Simulation summary

hexagonal PtZn3 in P-6m2, hexagonal; r²SCAN; phonon-limited basal-plane resistivity at room temperature: 10.13 μΩ·cm; phonon-limited resistivity along the c axis at room temperature: 7.580 μΩ·cm; electron-phonon coupling strength λ: 0.396; average distance an electron travels between collisions at room temperature: 11.34 nm
rhombohedral In6AlP6Sb in R3m, rhombohedral; PBEsol (remark: without LO-TO splitting); top zone-centre optical mode: 423 cm-1